| Formula | Symmetry | Case | Method | Remark | Result |
|---|---|---|---|---|---|
| CrAlMgO₄ | Imma | temperature: 600 | r²SCAN+U | without scattering by spins | maximum directional κL at 600 K from the r2SCAN+U phonon Boltzmann transport equation 18.14 W/mK; κl,avg (600 K, isotopically pure, BTE, r²SCAN+U) 17.66 W/mK; BTE-calculated LTC along the a axis at 600 K using r2SCAN+U 16.40 W/mK; b-axis lattice thermal conductivity κl at T = 600 K from Boltzmann transport theory at the r²SCAN+U level 18.10 W/mK; κL along c at 600 K (r2SCAN+U, phonon BTE) 18.14 W/mK |
| U₂Ra₂O₇ | Imma | temperature: 600 | r²SCAN+U | without scattering by spins | maximum directional κL at 600 K from the r2SCAN+U phonon Boltzmann transport equation 1.20 W/mK; κl,avg (600 K, isotopically pure, BTE, r²SCAN+U) 1.17 W/mK; BTE-calculated LTC along the a axis at 600 K using r2SCAN+U 1.12 W/mK; b-axis lattice thermal conductivity κl at T = 600 K from Boltzmann transport theory at the r²SCAN+U level 1.20 W/mK; κL along c at 600 K (r2SCAN+U, phonon BTE) 1.20 W/mK |
| samarium vanadate | P2₁/c | temperature: 600 | r²SCAN+U | - | maximum directional κL at 600 K from the r2SCAN+U phonon Boltzmann transport equation 1.65 W/mK; κl,avg (600 K, isotopically pure, BTE, r²SCAN+U) 1.52 W/mK; Γ_4ph/Γ_total of heat-carrying phonons at 600 K (r2SCAN+U, BTE) 17.0 %; r2SCAN+U BTE phonon MFP at 50% thermal conductivity accumulation at 600 K 4.2 nm; BTE-calculated LTC along the a axis at 600 K using r2SCAN+U 1.43 W/mK; b-axis lattice thermal conductivity κl at T = 600 K from Boltzmann transport theory at the r²SCAN+U level 1.47 W/mK |
| Mn₄Sr₇O₁₅ | P2₁/c | temperature: 600 | r²SCAN+U | without scattering by spins | maximum directional κL at 600 K from the r2SCAN+U phonon Boltzmann transport equation 1.37 W/mK; κl,avg (600 K, isotopically pure, BTE, r²SCAN+U) 1.22 W/mK; BTE-calculated LTC along the a axis at 600 K using r2SCAN+U 1.09 W/mK; b-axis lattice thermal conductivity κl at T = 600 K from Boltzmann transport theory at the r²SCAN+U level 1.21 W/mK; κL along c at 600 K (r2SCAN+U, phonon BTE) 1.36 W/mK |
| zircon-type yttrium orthovanadate | - | temperature: 600 | r²SCAN+U | - | maximum directional κL at 600 K from the r2SCAN+U phonon Boltzmann transport equation 5.74 W/mK; κl,avg (600 K, isotopically pure, BTE, r²SCAN+U) 4.64 W/mK; Γ_4ph/Γ_total of heat-carrying phonons at 600 K (r2SCAN+U, BTE) 14.2 %; r2SCAN+U BTE phonon MFP at 50% thermal conductivity accumulation at 600 K 10.3 nm; BTE-calculated LTC along the a axis at 600 K using r2SCAN+U 4.09 W/mK; b-axis lattice thermal conductivity κl at T = 600 K from Boltzmann transport theory at the r²SCAN+U level 4.09 W/mK |